DFT results

r2SCAN+rVV10 predicts that BaCuBi2 (Cmcm) has a real part of the dielectric function at 633 nm of 2.2 and an imaginary part of the dielectric function at 633 nm of 12.
r²SCAN predicts that MgIrIn2 (Cmcm) has a real part of the dielectric function at 633 nm of -2.9 and an imaginary part of the dielectric function at 633 nm of 14.
r²SCAN predicts that TiNbFe2 (P4/mmm) has a real part of the dielectric function at 633 nm of 3.9 and an imaginary part of the dielectric function at 633 nm of 21.
r2SCAN+rVV10 predicts that Y4P3 (R-3m) has a real part of the dielectric function at 633 nm of 1.2 and an imaginary part of the dielectric function at 633 nm of 6.1.
r²SCAN predicts that Mg8AuAl2 (Immm) has a real part of the dielectric function at 633 nm of -26 and an imaginary part of the dielectric function at 633 nm of 33.
r²SCAN predicts that Sr3CaRh (C2/m) has a real part of the dielectric function at 633 nm of -4.3 and an imaginary part of the dielectric function at 633 nm of 7.6.
r²SCAN predicts that Au4Ga3Sb3 (P3m1) has a real part of the dielectric function at 633 nm of -19 and an imaginary part of the dielectric function at 633 nm of 27.
r²SCAN gives CuPSe (Pnma) a real part of the dielectric function at 633 nm of 11 and an imaginary part of the dielectric function at 633 nm of 6.3.
r²SCAN gives IrGe (P6_3/mmc) a real part of the dielectric function at 633 nm of -11 and an imaginary part of the dielectric function at 633 nm of 20.
r²SCAN predicts that Rb2AgHg (P2_1/m) has a real part of the dielectric function at 633 nm of 1.8 and an imaginary part of the dielectric function at 633 nm of 9.9.
r²SCAN predicts that Cu5AuZn7 (Imm2) has a real part of the dielectric function at 633 nm of -20 and an imaginary part of the dielectric function at 633 nm of 28.
r²SCAN predicts that ScCu4Ag (F-43m) has a real part of the dielectric function at 633 nm of -7.6 and an imaginary part of the dielectric function at 633 nm of 20.
r²SCAN gives Ca2PaRh2 (C2/c) a real part of the dielectric function at 633 nm of 0.93 and an imaginary part of the dielectric function at 633 nm of 16.
r²SCAN predicts that AcOsSi2 (P2_1/m) has a real part of the dielectric function at 633 nm of 6.3 and an imaginary part of the dielectric function at 633 nm of 16.
r²SCAN gives TiTaGe2Sb2 (P4mm) a real part of the dielectric function at 633 nm of 23 and an imaginary part of the dielectric function at 633 nm of 21.
r²SCAN gives Hf2Pt3Zn2 (C2/m) a real part of the dielectric function at 633 nm of 0.74 and an imaginary part of the dielectric function at 633 nm of 18.
r²SCAN gives Co4Ni (Immm) a real part of the dielectric function at 633 nm of -11 and an imaginary part of the dielectric function at 633 nm of 20.
r²SCAN gives Y2Al (Pnma) a real part of the dielectric function at 633 nm of -1.1 and an imaginary part of the dielectric function at 633 nm of 18.
r²SCAN predicts that CaYPd4 (F-43m) has a real part of the dielectric function at 633 nm of -4.6 and an imaginary part of the dielectric function at 633 nm of 18.
r²SCAN predicts that Hf7Co2As2 (Imm2) has a real part of the dielectric function at 633 nm of 5.9 and an imaginary part of the dielectric function at 633 nm of 18.
r²SCAN predicts that V4WIr5 (P4/mmm) has a real part of the dielectric function at 633 nm of 11 and an imaginary part of the dielectric function at 633 nm of 32.
r²SCAN gives Cu5Zn2Ga2 (C2/m) a real part of the dielectric function at 633 nm of -13 and an imaginary part of the dielectric function at 633 nm of 11.
r2SCAN+rVV10 gives CuSbAs2 (I-42d) a real part of the dielectric function at 633 nm of 8.5 and an imaginary part of the dielectric function at 633 nm of 17.
r²SCAN gives AuAs2 (Pa-3) a real part of the dielectric function at 633 nm of 5.1 and an imaginary part of the dielectric function at 633 nm of 27.
r²SCAN predicts that Sc2Ir2GaAl3 (Cm) has a real part of the dielectric function at 633 nm of -2.5 and an imaginary part of the dielectric function at 633 nm of 17.
r2SCAN+rVV10 gives ZrTeSe (C2/m) a real part of the dielectric function at 633 nm of -0.87 and an imaginary part of the dielectric function at 633 nm of 16.
r²SCAN predicts that La2Pt4AlGe3 (P-4m2) has a real part of the dielectric function at 633 nm of -1.4 and an imaginary part of the dielectric function at 633 nm of 11.
r²SCAN gives Hf2MnZn (P4/mmm) a real part of the dielectric function at 633 nm of 0.30 and an imaginary part of the dielectric function at 633 nm of 20.
r²SCAN predicts that BaMg2Ag2In2 (R-3m) has a real part of the dielectric function at 633 nm of -2.1 and an imaginary part of the dielectric function at 633 nm of 10.
r²SCAN gives Nb6O13 (C2/m) a real part of the dielectric function at 633 nm of 1.6 and an imaginary part of the dielectric function at 633 nm of 4.2.
r²SCAN gives Y3Pt8Ag (R3m) a real part of the dielectric function at 633 nm of 5.6 and an imaginary part of the dielectric function at 633 nm of 22.
r²SCAN predicts that La2Pt4InGa3 (P-4m2) has a real part of the dielectric function at 633 nm of -3.7 and an imaginary part of the dielectric function at 633 nm of 13.